## zinc blende ZnS, Cl<sub>S</sub>
HSE results
remark: the host may rearrange around Cl_S(-1); at or just beyond a band edge in HSE06
charge-state transition level (+1/−1) referenced to the VBM: 3.39 eV
charge-state transition level (+1/−1) under the CBM: -0.02 eV

## cubic Sc2O3 (space group Ia-3), Zr on Sc's site next to a vacancy of O
r²SCAN results
charge-state transition level (+3/+2) referenced to the VBM: 2.23 eV
charge-state transition level (+2/+1) referenced to the VBM: 2.95 eV
charge-state transition level (+1/0) referenced to the VBM: 4.03 eV
acceptor ionization energy (0/−1): 4.43 eV
charge-state transition level (−1/−2) referenced to the VBM: 4.72 eV

## bixbyite In<sub>2</sub>O<sub>3</sub> (space group Ia-3), C<sub>O</sub>-Mo<sub>In</sub>
HSE results
remark: the host may rearrange around C_O–Mo_In(+8); C_O–Mo_In(+8) may not be converged; C_O–Mo_In(+6) has rearranged away from the named sites; C_O–Mo_In(+6) may not be converged; the host may rearrange around C_O–Mo_In(+6); a level of C_O–Mo_In may be missing
charge-state transition level (+8/+6) referenced to the VBM: 0.49 eV
charge-state transition level (+8/+6) under the CBM: 2.11 eV

## rutile TiO2 (space group P42/mnm), vacancy of O next to a vacancy of O
HSE results
remark: sensitive to the host's soft mode; v_O–v_O(+4) may not be converged
charge-state transition level (+4/0) referenced to the VBM: 3.16 eV
charge-state transition level (+4/0) under the CBM: 0.22 eV

## ScAl<sub>3</sub>C<sub>3</sub> (space group P6<sub>3</sub>/mmc), Al<sub>i</sub>
HSE results
remark: further charges may be stable
charge-state transition level (+3/+2) referenced to the VBM: 0.73 eV
charge-state transition level (+3/+2) under the CBM: 0.02 eV
charge-state transition level (+2/+1) referenced to the VBM: 0.74 eV
charge-state transition level (+2/+1) under the CBM: 0.00 eV
charge-state transition level (+1/0) referenced to the VBM: 0.74 eV
donor ionization energy (+1/0): 0.00 eV

## Ag<sub>2</sub>ZnSiTe<sub>4</sub> (space group I-4), N<sub>Te</sub>
HSE results
acceptor ionization energy (0/−1): 0.04 eV
charge-state transition level (0/−1) under the CBM: 1.51 eV

## cubic SnO<sub>2</sub> (space group Pa-3), V<sub>Sn</sub>
HSE results
remark: further charges may be stable
charge-state transition level (0/−2) referenced to the VBM: 1.99 eV
charge-state transition level (0/−2) under the CBM: 0.57 eV
charge-state transition level (−2/−4) referenced to the VBM: 2.19 eV
charge-state transition level (−2/−4) under the CBM: 0.38 eV

## K<sub>2</sub>AgSb (space group Cmcm), Ni<sub>Ag</sub>
HSE results
charge-state transition level (+1/0) referenced to the VBM: 0.05 eV
donor ionization energy (+1/0): 1.64 eV

## HfSiO<sub>4</sub> (space group I4<sub>1</sub>/amd), Ti<sub>Hf</sub>
HSE results
charge-state transition level (+1/0) referenced to the VBM: 0.10 eV
donor ionization energy (+1/0): 7.14 eV
acceptor ionization energy (0/−1): 3.79 eV
charge-state transition level (0/−1) under the CBM: 3.45 eV
charge-state transition level (−1/−2) referenced to the VBM: 6.37 eV
charge-state transition level (−1/−2) under the CBM: 0.87 eV

## Cd<sub>5</sub>TeS<sub>4</sub> (space group I-4m2), In<sub>Cd</sub>, at (0, 0, 0.19) on a 4e lattice site
HSE results
charge-state transition level (+1/0) referenced to the VBM: 1.36 eV
donor ionization energy (+1/0): 0.02 eV

## Dy2ZnS4 (space group Pnma), Zr on Dy's site, site 4a at 0 0 0
HSE results
remark: 4f levels left out
charge-state transition level (+1/0) referenced to the VBM: 2.39 eV
donor ionization energy (+1/0): 0.93 eV
acceptor ionization energy (0/−1): 3.21 eV
charge-state transition level (0/−1) under the CBM: 0.11 eV

## Li<sub>2</sub>Pt(IO<sub>3</sub>)<sub>6</sub> (space group P3), N<sub>O</sub>, 3d position, fractional coordinates 0.53, 0.39, 0.32
HSE results
remark: further charges may be stable
acceptor ionization energy (0/−1): 2.11 eV
charge-state transition level (0/−1) under the CBM: 1.42 eV

## HgCdO2 (space group C2/m), interstitial Hg
r2SCAN with HSE06 band edges results
remark: further charges may be stable; The perfect crystal gains by a distortion that a defect or a carrier set off in another calculation, so it is probably unstable at 0 K, and these numbers are for the undistorted form
charge-state transition level (+2/+1) referenced to the VBM: 1.19 eV
charge-state transition level (+2/+1) under the CBM: 0.75 eV
charge-state transition level (+1/0) referenced to the VBM: 1.24 eV
donor ionization energy (+1/0): 0.70 eV

## O1-NiO2 (space group P-3m1), C on O's site
HSE results
remark: further charges may be stable
acceptor ionization energy (0/−1): 1.60 eV
charge-state transition level (0/−1) under the CBM: 0.89 eV

## Mg3Sb2 (space group P-3m1), Cu on Mg's site, site 2d at 1/3 2/3 0.37
r2SCAN+rVV10 with HSE06 band edges results
acceptor ionization energy (0/−1): 0.01 eV
charge-state transition level (0/−1) under the CBM: 0.62 eV

## BaSi4O9 (space group P-6c2), Ba vacancy
r2SCAN with HSE06 band edges results
remark: further charges may be stable
charge-state transition level (−1/−2) referenced to the VBM: 1.92 eV
charge-state transition level (−1/−2) under the CBM: 4.27 eV

## Cd<sub>2</sub>Sn<sub>2</sub>AsP<sub>3</sub> (space group C2), Li<sub>Cd</sub>
HSE results
acceptor ionization energy (0/−1): 0.02 eV
charge-state transition level (0/−1) under the CBM: 0.94 eV

## Mg<sub>2</sub>ZnS<sub>3</sub> (space group Cc), Zn<sub>S</sub>, Wyckoff position 4a (0.38, 0.08, 0.13)
r2SCAN with HSE06 band edges results
remark: further charges may be stable
acceptor ionization energy (0/−1): 3.53 eV
charge-state transition level (0/−1) under the CBM: 0.57 eV

## Al<sub>2</sub>Si<sub>2</sub>O<sub>7</sub> (space group C2/c), H<sub>i</sub>
r2SCAN with HSE06 band edges results
charge-state transition level (+1/−1) referenced to the VBM: 4.99 eV
charge-state transition level (+1/−1) under the CBM: 2.20 eV

## cubic SrTiO<sub>3</sub> (space group Pm-3m), V<sub>O</sub>
r2SCAN with HSE06 band edges results
remark: further charges may be stable; The perfect crystal gains by a distortion that a defect or a carrier set off in another calculation, so it is probably unstable at 0 K, and these numbers are for the undistorted form
charge-state transition level (+2/+1) referenced to the VBM: 3.33 eV
charge-state transition level (+2/+1) under the CBM: 0.00 eV
charge-state transition level (+1/0) referenced to the VBM: 3.34 eV
donor ionization energy (+1/0): 0.00 eV

## BaB<sub>2</sub>Se<sub>4</sub> (space group Cc), H<sub>i</sub>
HSE results
charge-state transition level (+1/−1) referenced to the VBM: 1.07 eV
charge-state transition level (+1/−1) under the CBM: 1.86 eV

## diamond-cubic Ge (space group Fd-3m), Sb<sub>Ge</sub>
r2SCAN with HSE06 band edges results
remark: further charges may be stable
charge-state transition level (+1/0) referenced to the VBM: 0.76 eV
donor ionization energy (+1/0): 0.00 eV
lab value: Ge (Fd-3m): defect level below the conduction band 9.6 meV, or 0.0096 eV (for Sb, donor, approximate), defect level below the conduction band 0.0098 eV (for Sb, donor ionisation energy)

## Cd<sub>4</sub>ZnTe<sub>5</sub> (space group R3m), H<sub>i</sub>
r2SCAN+rVV10 with HSE06 band edges results
charge-state transition level (+1/−1) referenced to the VBM: 0.89 eV
charge-state transition level (+1/−1) under the CBM: 0.68 eV

## AgMgGaSe<sub>3</sub> (space group Cm), V<sub>Ga</sub>
HSE results
remark: further charges may be stable
charge-state transition level (+1/−1) referenced to the VBM: 0.37 eV
charge-state transition level (+1/−1) under the CBM: 0.92 eV
charge-state transition level (−1/−2) referenced to the VBM: 0.98 eV
charge-state transition level (−1/−2) under the CBM: 0.32 eV